First-principles data

Formula, Symmetry, System, Method, Remark, Result, experiment
beta-Si3N4, P63/m, "Li substituting for Si, 1 in 18", HSE06 hybrid DFT, -, computed widest gap near the Fermi level 3.865 eV; computed gap between filled and empty levels 0.000 eV; net spin moment of the cell 3 μB; largest spin moment on one atom 0.547 μB, undoped Si3N4 (amorphous): band gap = 5.0 eV (approximate value)
Ga₈P₅As₃, "P3m1, No. 156", -, DD-PBE0, -, computed widest gap near the Fermi level 1.533 eV; computed gap between filled and empty levels 1.533 eV, -
CdHg2Te3, Pmm2, "neutral Hg interstitial, 24-atom cell", HSE06 hybrid DFT, -, computed widest gap near the Fermi level 0.521 eV; computed gap between filled and empty levels 0.521 eV, -
K2Ag2TiS4, C222, "Ga substituting for Ti, 1 in 4", HSE06 hybrid DFT, -, computed widest gap near the Fermi level 2.586 eV; computed gap between filled and empty levels 0.000 eV, -
Al₆PAs₅, "Cm, No. 8", "Ga-for-Al substitution (GaAl) (site 3 of 4), substituted fraction x = 1/18", DFT-LDA, -, computed widest gap near the Fermi level 1.351 eV; computed gap between filled and empty levels 1.351 eV, -
BaLaNO, "Pmc2₁, No. 26", "P-for-N substitution (PN), with 6.25% phosphorus", HSE06 hybrid DFT, -, computed widest gap near the Fermi level 2.067 eV; computed gap between filled and empty levels 2.067 eV, -
yttrium indium aluminum nitride Y₂InAlN₄, "Pm, No. 6", -, DD-r²SCANH, -, computed widest gap near the Fermi level 2.339 eV; computed gap between filled and empty levels 2.339 eV, -
sodalite-type tetracalcium trialuminate, -, "Cu-for-Al substitution (CuAl), substituted fraction x = 1/12", DD-RSH-CAM, -, computed widest gap near the Fermi level 6.327 eV; computed gap between filled and empty levels 6.327 eV, -
In2Al4PAs5, Cm, "S substituting for As (site 3 of 5), 1 in 15", HSE06 hybrid DFT, -, computed widest gap near the Fermi level 1.815 eV; computed gap between filled and empty levels 0.000 eV, -
LiSc2NbN4, Fmm2, -, HISS, -, computed widest gap near the Fermi level 2.075 eV; computed gap between filled and empty levels 2.075 eV, -
MgMn2Cl6, C2/m, -, BEEF-vdW, not the ground state, computed widest gap near the Fermi level 1.963 eV; computed gap between filled and empty levels 1.963 eV, -
rubidium potassium copper phosphide Rb₃KCu₂P₂, "Pm, No. 6", -, HSE06 hybrid DFT, -, computed widest gap near the Fermi level 1.869 eV; computed gap between filled and empty levels 1.869 eV, -
K₃TcC₄N₄O₂, "P1̄, No. 2", -, HSE06 hybrid DFT, -, computed widest gap near the Fermi level 3.896 eV; computed gap between filled and empty levels 3.896 eV, -
MgIn2Se4, Fd-3m, -, HSE06 hybrid DFT, -, computed widest gap near the Fermi level 1.763 eV; computed gap between filled and empty levels 1.763 eV, -
Na2HgSnSe4, I-4, -, DD-r²SCANH, -, computed widest gap near the Fermi level 2.476 eV; computed gap between filled and empty levels 2.476 eV, -
MgCd₇S₄Se₄, "P1, No. 1", -, B3PW91, -, computed widest gap near the Fermi level 2.291 eV; computed gap between filled and empty levels 2.291 eV, -